Calculated properties

reaction Cu(Cp)* → Cu* + (Cp)* on Al/Cu-terminated θ-CuAl2(101) / RPBE//rev-vdW-DF2 (remark: the saddle has no imaginary mode on a rigid slab; the surface itself rearranges) / activation barrier from the adsorbed reactant 0.04 eV
aqueous half-reaction [WO3F(OH)]²⁻ + H2O + H⁺ + e⁻ ⇌ [WOF(OH)4]²⁻ / ωB97M-V/SMD//B3LYP-D4 with no outer waters (remark: this method missed its lab check; the method's mean absolute error on like measurements is 0.49 V) / standard reduction potential vs SHE -0.60 V
InGaZnO4 (P2/m, monoclinic), defect pair of N replacing O and interstitial H, with its cations ordered, on the O site with 2 Ga + 2 Zn neighbours at a mean 2.03 Å, net spin 1 μB at charge +1 and 0 μB at charge 0, in a metastable form at charge +1 / DFT-HSE06 (remark: one charge is never the lowest (negative U); the pair isn't bound at some charges) / mass-weighted displacement ΔQ between the charge states (+1/0) 1.90 amu^½ Å / largest displacement of an atom between the charge states (+1/0) 0.14 Å
F at the Σ3 (111)[1-10] symmetric tilt grain boundary (coherent twin) in fcc Ir, substituting for Ir, 5.21 solute atoms per nm² / r²SCAN + Landauer transport (remark: this method missed its lab check on pure metals' clean boundaries; may not be converged) / specific resistance added to the clean boundary's 0.614 fΩ m² / specific resistance 0.712 fΩ m² / mean electron reflection probability 57.5 % / Landauer conductance per area 0.8066 ×10¹⁵ S/m²